Simulation summary

crystal & space group & system & theory & height relative to the unrelaxed terrace [angstrom] & shortest N-Ru interatomic distance [angstrom] \\
\hline
Ru & P6$_3$/mmc, no. 194 & atomic N adsorbate on the (0001)-oriented surface, close-packed A step (square-faceted riser), non-reconstructed (01$\bar{1}$9) vicinal with terraces of mean width 10.5 Å bounded alternately by A and B steps, N midway between steps at an hcp hollow site with 3 terrace Ru neighbors, line density 1 N per 8.1 Å of step & GGA-PBEsol & 0.99 & 1.91 \\